Simulation summary

r2SCAN+rVV10 predicts that a neutral C vacancy in Ti2AlC (R-3m) (supercell of 28 atoms) has a D(E) averaged from about 0.4 eV below to about 0.4 eV above EF of 0.522 states/eV per atom.
GW (G0W0 from r2SCAN) predicts that CaSn2S5 (Pmmn) has a calculated largest energy gap near the Fermi level of 2.666 eV and a calculated ε(lowest unoccupied) − ε(highest occupied) of 2.666 eV.
PBEsol predicts that Sn-site Co in D019 Ni3Sn (site fraction 1/6) has a D(E) averaged from about 0.4 eV below to about 0.4 eV above EF of 1.042 states/eV per atom, a degree of spin polarisation around EF of -19.95 %, a net μ_spin per cell of 3.616 μ_B and a maximum site-projected spin moment of 1.924 μ_B.
LDA predicts that Sc3Pd2Zn(110) (P4/mmm) (4.7 Å thick layer) has an electron work function of 3.15 eV.